Calculated properties

At the r²SCAN level, a substitutionally disordered alloy of Sn0.375Zr0.625O2 in Pbcn, no. 60 shows an average Zr–O nearest-neighbor distance of 2.11 Å and an average Sn–O nearest-neighbor distance of 2.08 Å.
According to r2SCAN+U, a substitutionally disordered alloy of Zn0.5Fe0.5Ta2O6 in P42/mnm, no. 136 has an average Fe–O nearest-neighbor distance of 2.14 Å and an average Zn–O nearest-neighbor distance of 2.12 Å.
At the r²SCAN level, a random alloy of Lu0.75Gd1.25O3 in Ia-3 shows an average Lu–O nearest-neighbor distance of 2.25 Å and an average Gd–O nearest-neighbor distance of 2.32 Å.
At the r2SCAN+rVV10 level, a substitutionally disordered alloy of Ag0.062Cd0.938S in P63mc, no. 186 shows an average Cd–S nearest-neighbor distance of 2.53 Å and an average Ag–S nearest-neighbor distance of 2.50 Å.
According to r²SCAN, a substitutionally disordered alloy of FeNi0.75Pd0.25 in P4/mmm, no. 123 has an average Fe–Pd nearest-neighbor distance of 2.60 Å, an average Fe–Ni nearest-neighbor distance of 2.54 Å, a ⟨d_NN(Pd–Pd)⟩ of 2.66 Å, an average Pd–Ni nearest-neighbor distance of 2.58 Å and a ⟨d_NN(Ni–Ni)⟩ of 2.53 Å.
According to r²SCAN, a substitutionally disordered alloy of Nb1.524Mo0.476C in P-31m, no. 162 has an average Mo–C nearest-neighbor distance of 2.14 Å and an average Nb–C nearest-neighbor distance of 2.18 Å.
At the r²SCAN level, a substitutionally disordered alloy of Lu2Ru1.75Ti0.25O7 in Fd-3m, no. 227 shows an average Ru–O nearest-neighbor distance of 1.99 Å and an average Ti–O nearest-neighbor distance of 1.96 Å.
At the r2SCAN+rVV10 level, a random alloy of CdTe0.371S0.629 in F-43m shows an average Cd–Te nearest-neighbor distance of 2.80 Å and an average Cd–S nearest-neighbor distance of 2.55 Å.